| Formula | System | Theory | Remark | Result |
|---|---|---|---|---|
| normal As–As bond in the vicinity of the In₀.₅Ga₀.₅As(001)/Al₂O₃ interface (In₀.₅Ga₀.₅As with As termination) | 1.2 Å into the In0.5Ga0.5As from interface 1, the upper As-terminated (001) face of In0.5Ga0.5As against Al2O3, total charge 0, reaction: among the atoms of As-As + HF, a step that breaks As-As, Al-O and F-H and forms As-As, As-H, Al-F and Al-F | r²SCAN+rVV10 + transition-state theory with a kT/h prefactor | one path at one site in one model; a more direct path may be much lower; an end point may not be fully relaxed; not checked against measurements | common logarithm of the zero-point-corrected back-reaction rate in s⁻¹ at 125 °C -10.1; common logarithm of the zero-point-corrected back-reaction rate in s⁻¹ at 400 °C -0.5 |
| α-cristobalite SiO2(101) with 4.9 single silanols per nm² | C atom (in C7H15N2, which has no bond to the surface; bonded to 3 H and N; one of 2 alike) of reacted N,N'-dimethyl-2,4-pentanediimine (enamine) (turned into C7H15N2 (with H from the slab, with no bond to the surface)), coverage 0.61 per nm² | PBEsol ΔSCF on r²SCAN+rVV10 geometries | not checked against measurements; other products may be lower | core-level C 1s binding-energy shift (relative to C bonded to 3 H and N in gaseous Hnacnac, 1.45 Å from its heavy neighbour) 1.00 eV |
| low-density non-crystalline InGaZnO₄ (mass density 5.53 g/cm³) | O atom (bonded to 1 In, 1 Ga and 1 Zn; 2.76 Å from the defect) at an O vacancy (charge 0; the missing O was bonded to 2 In, 1 Ga and 1 Zn; nearest metals Ga at 1.4 Å, Zn at 1.6 Å, In at 2.5 Å, In at 2.9 Å and Ga at 3.1 Å) | r2SCAN | not checked against measurements; a learned potential made the glass; with the core hole its sign may differ | initial-state oxygen 1s core-electron binding energy minus its mean value in the film without defects -0.12 eV; initial-state O 1s core-level binding energy shift relative to the same atom in the defect-free structure 0.03 eV |
| h-BN on monolayer WSe2 | model's 16 W atoms bonded to six Se in the monolayer WSe2 in a stack | PBEsol on HSE06+D3(BJ) geometries | atoms' shifts narrowly missed their lab check; one small model of the interface | mean initial-state W 4f binding-energy shift (relative to the mean line inside the monolayer WSe2) 0.00 eV; lowest initial-state W 4f binding-energy shift (relative to the mean line inside the monolayer WSe2) -0.01 eV; highest initial-state W 4f binding-energy shift (relative to the mean line inside the monolayer WSe2) 0.00 eV |